First-principles data

compound & symmetry & system & theory & remark & ΔE$_{sub}$ [eV] \\
\hline
pyrite-type PbO2 & Pa-3 & In substituting for Pb, 1 in 8 & r2SCAN & - & -0.3 \\
In$_{2}$Ga$_{4}$PAs$_{5}$ & Cm, no. 8 & $\mathrm{Pb_{In}}$ (next to 2 As and 2 P), 1 in 6 & LDA & doubtful: it includes the strain energy of another functional's geometry & 1.4 \\
Sr$_{2}$AuAg$_{3}$Al$_{4}$ & C222, no. 21 & $\mathrm{In_{Al}}$ (site 2 of 3), 1 in 12 & r2SCAN+SOC & - & -0.2 \\
ordered SnS$_{0.5}$SeTe$_{0.5}$ & C2/m, no. 12 & $\mathrm{Sb_{Te}}$, 1 in 4 & HSE06 & doubtful: it includes the strain energy of another functional's geometry & 1.4 \\
ordered In$_{0.25}$Ga$_{0.75}$P$_{0.25}$Sb$_{0.75}$ & R3m, no. 160 & $\mathrm{Ge_{Ga}}$, 1 in 12 & r2SCAN & - & 1.3 \\
ordered Ge$_{0.5}$Si$_{5.5}$C & R3m, no. 160 & $\mathrm{O_{C}}$ (site 1 of 2), 1 in 6 & HSE06 & doubtful: this method may have relaxed the cell to another structure than the given one & -4.1 \\
ordered HfSb$_{0.25}$As$_{0.5}$P$_{0.25}$ & P$\bar{6}$m2, no. 187 & $\mathrm{Pb_{Sb}}$, 1 in 4 & r2SCAN+SOC & doubtful: it includes the strain energy of another functional's geometry & 1.2 \\
BaGe$_{6}$ & P2$_{1}$/m, no. 11 & $\mathrm{Cs_{Ba}}$, 1 in 4 & rev-vdW-DF2 & doubtful: it includes the strain energy of another functional's geometry & 1.3 \\
Y$_{2}$Cu$_{7}$Al & P$\bar{4}$m2, no. 115 & $\mathrm{Ag_{Cu}}$ (site 2 of 5), 1 in 28 & MACE-MPA-0 (machine-learned potential) & - & 0.1 \\
ScCoBN & P4/nmm, no. 129 & $\mathrm{Bi_{Sc}}$, 1 in 8 & mBEEF & - & 6.7 \\
brownmillerite barium indium oxide & - & $\mathrm{Si_{In}}$ (6-fold site), 1 in 8 & LDA & doubtful: it includes the strain energy of another functional's geometry & -2.3 \\
ScPdIn$_{2}$ & C2/m, no. 12 & $\mathrm{Pb_{In}}$ (12-fold site), 1 in 16 & PET-MAD-S 1.6 (machine-learned potential) & - & 0.3 \\
Ni3Au4 & I4/mmm & Pd substituting for Au (13-fold site), 1 in 20 & PBEsol & - & -0.2 \\
Hf$_{5}$Si$_{3}$ & P6$_{3}$/mcm, no. 193 & $\mathrm{Ni_{Si}}$, 1 in 12 & MACE-MPA-0 (machine-learned potential) & - & 1.5 \\
corundum-type diindium trioxide & R$\bar{3}$c, no. 167 & $\mathrm{As_{In}}$, 1 in 12 & SevenNet-0 (machine-learned potential) & - & 2.2 \\
ordered Ge$_{0.125}$Si$_{0.875}$ & R$\bar{3}$m, no. 166 & $\mathrm{N_{Ge}}$, under +0.8% of biaxial strain in the (0001) plane ({111} on the underlying cubic axes), 1 in 4 & HSE06 & doubtful: it includes the strain energy of another functional's geometry & 1.8 \\
La$_{4}$Pt$_{3}$Zn & Pmm2, no. 25 & $\mathrm{Cd_{Zn}}$, 1 in 4 & PBEsol & - & 0.2 \\
AgGaTe2 & I-42d & Ta substituting for Ag, 1 in 8 & SG4 & - & 3.0 \\
PbSnS$_{2}$ & R3m, no. 160 & $\mathrm{Ge_{Sn}}$, 1 in 7 & r2SCAN+rVV10 & - & 0.5 \\
tetragonal PbTiO3 & P4mm & Hf substituting for Pb, 1 in 8 & WC & doubtful: it includes the strain energy of another functional's geometry & -2.8 \\
Ca$_{2}$AsH & Cmcm, no. 63 & $\mathrm{Pb_{Ca}}$ (12-fold site), 1 in 16 & HSE06 & doubtful: it includes the strain energy of another functional's geometry & 2.8 \\
Pd$_{2}$NiSn$_{4}$ & R$\bar{3}$m, no. 166 & $\mathrm{Ga_{Sn}}$ (7-fold site), 1 in 16 & HSE06 & - & -0.3 \\
La$_{4}$AuBr$_{5}$ & C2/m, no. 12 & $\mathrm{I_{Br}}$ (site 2 of 3), 1 in 15 & PET-OMat-S (machine-learned potential) & - & 0.6 \\
silver thioaluminate (AgAlS$_{2}$) & Pna2$_{1}$, no. 33 & $\mathrm{Cl_{S}}$ (site 2 of 2), 1 in 16 & LDA & doubtful: it includes the strain energy of another functional's geometry & 1.7 \\